hydroxylated monoclinic HfO2(-111), with 2.3 terminal OH and 2.3 bridging OH per nm², Cl atom (bonded to Al, and to Hf of the surface) of intact adsorbed AlMeCl2, coverage 0.76 per nm²
functional: PBEsol ΔSCF on r2SCAN+rVV10 geometries
remark: its lab check passed, but had no case like this; a bond of the surface opens
core-level Cl 2p3/2 binding energy (from the vacuum level of the adsorbate-free surface, calibrated to one measured line): 203.76 eV